We ran r2SCAN on the Sc$_{8}$RuAg$_{2}$(001) surface (C2/m, #12) and found that its surface energy per unit area is 1.36 J m-2.